With DFT-PBEsol, we obtain for ordered Zr0.5Ti0.5WC2 (C2/m, #12) (+0.8% biaxial strain in the (001) plane) a volume of 10.8 Å3/atom.
Calculations on CuCAsS (R3m, #160) with DFT-r2SCAN yield a volume of 20.6 Å3/atom.
With DFT-r2SCAN, we obtain for NaAg2AlF6 (Fm-3m) (at 4.5 GPa) a volume of 11.6 Å3/atom.
With DFT-PBEsol, we obtain for Mg5Zn (Amm2, #38) a volume of 20.7 Å3/atom.